[HSE06 on r2SCAN geometries] amorphous InGaZnO4, O atom (bonded to 3 In and 1 Zn; 2.66 Å from the defect) at interstitial H (charge -1; as H on metal; nearest metals Zn at 1.7 Å, In at 1.9 Å, Zn at 2.6 Å, Zn at 3.4 Å and Ga at 3.4 Å) (remark: such values missed their lab check; a learned potential made the glass; usually not the lowest form at this charge): NQCC C_Q for ¹⁷O = -1.89 MHz
[r2SCAN] amorphous indium gallium zinc oxide with an atomic ratio of In:Ga:Zn = 2:1:1, O atom (bonded to 2 In and 1 Ga; to 2 In, 1 Ga and 1 Zn without the defect; 3.15 Å from the defect) at interstitial H (charge -1; as a hydroxyl; nearest metals In at 2.6 Å, In at 2.7 Å, Zn at 2.8 Å, Ga at 2.8 Å and Zn at 3.2 Å) (remark: such values missed their lab check; a learned potential made the glass; it may ionize in a larger cell; metals trap two of the electrons, and in HSE06 such forms are almost never as stable as charge +1; the sign means little, as η is near 1): NQCC C_Q for ¹⁷O = 4.21 MHz, EFG asymmetry parameter η = 0.98
[r2SCAN] amorphous indium gallium zinc oxide with an atomic ratio of In:Ga:Zn = 3:1:1, O atom (bonded to 4 In; 3.67 Å from the defect) at an O vacancy (charge 0; the missing O was bonded to 2 In and 2 Zn; nearest metals In at 1.8 Å, Zn at 2.0 Å, Zn at 2.1 Å, In at 2.4 Å and Zn at 3.2 Å) (remark: such values missed their lab check; a learned potential made the glass): NQCC C_Q for ¹⁷O = -1.68 MHz, EFG asymmetry parameter η = 0.51
[r2SCAN] amorphous indium gallium zinc oxide with an atomic ratio of In:Ga:Zn = 1:2:1, O atom (bonded to 1 Ga and 2 Zn at 1.85 to 1.97 Å), melt-quench model no. 3, without defects (remark: such values missed their lab check; a learned potential made the glass): NQCC C_Q for ¹⁷O = 5.15 MHz, EFG asymmetry parameter η = 0.29
[r2SCAN with semicore states] amorphous ternary oxide containing indium and gallium in a mole ratio of 1 to 5, O atom (bonded to 3 Ga at 1.81 to 2.31 Å), melt-quench model no. 2, without defects (remark: such values missed their lab check; a learned potential made the glass; the sign means little, as η is near 1): NQCC C_Q for ¹⁷O = -4.99 MHz
[r2SCAN] amorphous ternary oxide containing gallium and zinc in a mole ratio of 5 to 1, O atom (bonded to 2 Ga and 1 Zn; 3.77 Å from the defect) at an O vacancy holding two H (charge +2; as one H on metal and a hydroxyl; the missing O was bonded to 3 Ga; nearest metals Ga at 1.8 Å, Ga at 1.9 Å, Ga at 2.2 Å, Ga at 3.4 Å and Ga at 3.7 Å) (remark: such values missed their lab check; a learned potential made the glass): NQCC C_Q for ¹⁷O = 5.73 MHz, EFG asymmetry parameter η = 0.85
[r2SCAN with semicore states] amorphous In-Ga-Zn oxide (In:Ga:Zn = 1:1:2), O atom (bonded to 1 In, 1 Ga and 1 Zn at 1.87 to 2.10 Å), defect-free, quenched sample 6 (remark: such values missed their lab check; a learned potential made the glass; the sign means little, as η is near 1): NQCC C_Q for ¹⁷O = -4.42 MHz
[LAK on r2SCAN geometries] amorphous ternary oxide containing indium and zinc in a mole ratio of 2 to 1, O atom (bonded to 3 In and 1 Zn at 2.02 to 2.26 Å), melt-quench model no. 2, without defects (remark: such values missed their lab check; a learned potential made the glass): NQCC C_Q for ¹⁷O = 2.61 MHz
[r2SCAN] amorphous In-Ga-Zn oxide (In:Ga:Zn = 5:1:6), O atom (bonded to 4 Zn; 3.41 Å from the defect) at an O vacancy (charge 0; the missing O was bonded to 2 In and 2 Zn; nearest metals Zn at 2.1 Å, In at 2.3 Å, Zn at 2.3 Å, In at 2.5 Å and Zn at 2.9 Å) (remark: such values missed their lab check; a learned potential made the glass; it may ionize in a larger cell): NQCC C_Q for ¹⁷O = 1.67 MHz, EFG asymmetry parameter η = 0.28
[HSE06 on r2SCAN geometries] amorphous indium gallium zinc oxide with an atomic ratio of In:Ga:Zn = 1:1:4, O atom (bonded to 1 In and 3 Zn at 1.94 to 2.20 Å) (the higher in coupling of 2 such), melt-quench model no. 1, without defects (remark: such values missed their lab check; a learned potential made the glass): NQCC C_Q for ¹⁷O = 2.73 MHz
[r2SCAN] amorphous indium gallium zinc oxide with an atomic ratio of In:Ga:Zn = 2:3:1, O atom (bonded to 2 In and 1 Ga at 1.85 to 2.10 Å), melt-quench model no. 1, without defects (remark: such values missed their lab check; a learned potential made the glass): NQCC C_Q for ¹⁷O = 6.13 MHz, EFG asymmetry parameter η = 0.34
[LAK on r2SCAN geometries] amorphous In-Ga oxide (In:Ga = 3:1), O atom (bonded to 4 In; 2.96 Å from the defect) at interstitial H (charge +1; as a hydroxyl; nearest metals In at 2.4 Å, Ga at 2.7 Å, In at 2.7 Å, In at 2.8 Å and In at 2.9 Å) (remark: such values missed their lab check; a learned potential made the glass): NQCC C_Q for ¹⁷O = -1.69 MHz
[LAK on r2SCAN geometries] amorphous indium gallium zinc oxide with an atomic ratio of In:Ga:Zn = 2:2:1, O atom (bonded to 1 In and 2 Ga; 2.33 Å from the defect) at interstitial H (charge +1; as a hydroxyl; nearest metals Ga at 2.5 Å, In at 2.7 Å, Ga at 2.8 Å, Zn at 2.8 Å and In at 2.9 Å) (remark: such values missed their lab check; a learned potential made the glass; the sign means little, as η is near 1): NQCC C_Q for ¹⁷O = -4.70 MHz
[LAK on r2SCAN geometries] amorphous In2O3 (a-In2O3), O atom (bonded to 4 In at 2.12 to 2.20 Å), melt-quench model no. 4, without defects (remark: such values missed their lab check; a learned potential made the glass; the sign means little, as η is near 1): NQCC C_Q for ¹⁷O = -1.63 MHz
[r2SCAN] amorphous indium gallium zinc oxide with an atomic ratio of In:Ga:Zn = 3:1:2, O atom (bonded to 3 In and 1 Zn at 2.00 to 2.33 Å), melt-quench model no. 1, without defects (remark: such values missed their lab check; a learned potential made the glass; the sign means little, as η is near 1): NQCC C_Q for ¹⁷O = -2.58 MHz, EFG asymmetry parameter η = 0.90
[LAK on r2SCAN geometries] amorphous ternary oxide containing indium and gallium in a mole ratio of 1 to 1, O atom (bonded to 2 In and 1 Ga; 3.33 Å from the defect) at an O vacancy (charge 0; the missing O was bonded to 2 In and 1 Ga; nearest metals Ga at 1.5 Å, In at 1.7 Å, In at 2.7 Å, Ga at 3.1 Å and Ga at 3.2 Å) (remark: such values missed their lab check; a learned potential made the glass): NQCC C_Q for ¹⁷O = -2.72 MHz
[LAK on r2SCAN geometries] amorphous Ga2O3, O atom (bonded to 4 Ga; 2.79 Å from the defect) at an O vacancy holding two H (charge 0; as two H on metals; the missing O was bonded to 3 Ga; nearest metals Ga at 1.6 Å, Ga at 1.8 Å, Ga at 2.7 Å, Ga at 2.8 Å and Ga at 3.4 Å) (remark: such values missed their lab check; a learned potential made the glass): NQCC C_Q for ¹⁷O = 2.40 MHz
[HSE06 on r2SCAN geometries] amorphous indium gallium zinc oxide with an atomic ratio of In:Ga:Zn = 10:1:1, O atom (bonded to 4 In; 3.21 Å from the defect) at an O vacancy holding two H (charge +2; as one H on metal and a hydroxyl; the missing O was bonded to 4 In; nearest metals In at 2.1 Å, In at 2.2 Å, In at 2.3 Å, In at 2.3 Å and In at 3.4 Å) (remark: such values missed their lab check; a learned potential made the glass): NQCC C_Q for ¹⁷O = 1.94 MHz
[LAK on r2SCAN geometries] amorphous indium gallium zinc oxide with an atomic ratio of In:Ga:Zn = 1:3:6, O atom (bonded to 2 Ga and 1 Zn; 3.51 Å from the defect) at an O vacancy holding one H (charge +1; as H on metal; the missing O was bonded to 1 In, 1 Ga and 1 Zn; nearest metals Ga at 2.0 Å, Zn at 2.3 Å, In at 2.7 Å, Zn at 3.3 Å and Zn at 3.5 Å) (remark: such values missed their lab check; a learned potential made the glass; includes a lasting rearrangement of the glass): NQCC C_Q for ¹⁷O = 4.70 MHz
[r2SCAN] amorphous indium gallium zinc oxide with an atomic ratio of In:Ga:Zn = 4:1:1, O atom (bonded to 2 In and 1 Ga; to 3 In and 1 Ga without the defect; 3.87 Å from the defect) at interstitial H (charge -1; as a hydroxyl; nearest metals In at 2.4 Å, Zn at 2.6 Å, In at 2.8 Å, In at 2.8 Å and In at 3.1 Å) (remark: such values missed their lab check; a learned potential made the glass; metals trap two of the electrons, and in HSE06 such forms are almost never as stable as charge +1; includes a lasting rearrangement of the glass): NQCC C_Q for ¹⁷O = 5.18 MHz, EFG asymmetry parameter η = 0.63
[HSE06 on r2SCAN geometries] amorphous ternary oxide containing indium and zinc in a mole ratio of 1 to 2, O atom (bonded to 2 In and 1 Zn; 3.78 Å from the defect) at interstitial H (charge +1; as a hydroxyl; nearest metals Zn at 2.5 Å, In at 2.5 Å, In at 2.7 Å, In at 2.7 Å and In at 2.8 Å) (remark: such values missed their lab check; a learned potential made the glass): NQCC C_Q for ¹⁷O = 4.83 MHz
[r2SCAN] amorphous ternary oxide containing gallium and zinc in a mole ratio of 2 to 1, O atom (bonded to 3 Ga; 2.83 Å from the defect) at an O vacancy (charge +2; the missing O was bonded to 3 Ga; nearest metals Ga at 2.2 Å, Ga at 2.2 Å, Ga at 2.8 Å, Ga at 3.3 Å and Zn at 3.4 Å) (remark: such values missed their lab check; a learned potential made the glass; includes a lasting rearrangement of the glass): NQCC C_Q for ¹⁷O = 6.60 MHz, EFG asymmetry parameter η = 0.21
[r2SCAN] amorphous In-Zn oxide (In:Zn = 5:1), O atom (bonded to 3 In and 1 Zn; 3.00 Å from the defect) at interstitial H (charge -1; as H on metal; nearest metals In at 1.9 Å, In at 1.9 Å, Zn at 2.8 Å, Zn at 2.9 Å and In at 3.1 Å) (remark: such values missed their lab check; a learned potential made the glass; usually not the lowest form at this charge; includes a lasting rearrangement of the glass): NQCC C_Q for ¹⁷O = -1.76 MHz, EFG asymmetry parameter η = 0.77
[LAK on r2SCAN geometries] amorphous ternary oxide containing indium and zinc in a mole ratio of 1 to 1, O atom (bonded to 4 In; 2.35 Å from the defect) at an O vacancy (charge 0; the missing O was bonded to 4 In; nearest metals In at 1.9 Å, In at 2.1 Å, In at 2.2 Å, In at 2.4 Å and Zn at 3.5 Å) (remark: such values missed their lab check; a learned potential made the glass; it may ionize in a larger cell): NQCC C_Q for ¹⁷O = 2.09 MHz